Calculated properties

1. one H2 molecule on free-standing graphene with a divacancy rebuilt as three pentagons and three heptagons: HSE06-D3(BJ) on r2SCAN+rVV10 geometries (remark: r2SCAN+rVV10 missed its lab check on the few such cases measured; one such state, which may not be the lowest) reaction energy for dissociative chemisorption from the gas phase -0.54 eV
2. W in Pm-3n, interstitial He (Heᵢ) diffusion: PBEsol on rescaled r2SCAN geometries (remark: not checked against measurements) activation barrier for 3D migration neglecting zero-point vibrational energy 0.11 eV, ZPE-corrected 3D migration barrier (ZPE from r2SCAN) 0.10 eV
3. amorphous In-Ga-Zn oxide (In:Ga:Zn = 1:1:4), O vacancy holding one H (charge 0; as H on metal; the missing O was bonded to 1 Ga and 2 Zn; nearest metals Ga at 1.9 Å, Zn at 2.0 Å, Zn at 2.3 Å, In at 2.8 Å and Zn at 3.5 Å): DFT-r2SCAN (remark: not checked against measurements; a learned potential made the glass; it may ionize in a larger cell; this form is never the stable one in HSE06) standard deviation of the full EPR spectrum due to In, Ga and H hyperfine splittings 485.7 mT, standard deviation of the full EPR spectrum due to In, Ga and H hyperfine splittings excluding the largest-contributing nucleus 8.5 mT, spin participation number divided by the number of atoms in the cell (N ≈ 160) 0.034
4. one Si guest atom on free-standing monolayer h-BN containing a four-atom pore (one N site and its three neighbours) whose 6 rim atoms each bear one H: r2SCAN+rVV10 (remark: r2SCAN+rVV10 missed the one such barrier measured; the atom probably desorbs more easily than it passes; assumes that the spin changes freely) sheet-crossing barrier Eb referenced to the landing site 1.28 eV